Simulation summary

When the band of the Si-O stretch of OH bonded to Si (2 modes per cell) at the reacting site before the step O-Ru(EtCp)* + N2H4 → O-Ru(NHNH2)* + EtCpH (earlier: Ru(EtCp)(dmpd) binds at O-H and loses dmpd as Hdmpd; dmpd = 2,4-dimethylpentadienyl) on α-cristobalite SiO2(101) with 4.9 single silanols per nm² (1.6 nm² cell) is calculated with r2SCAN+rVV10 (remark: such values missed their lab check in r2SCAN+rVV10), the harmonic wavenumber of the lowest mode in the band is 909 cm-1 and the highest harmonic normal-mode frequency within the band is 927 cm-1.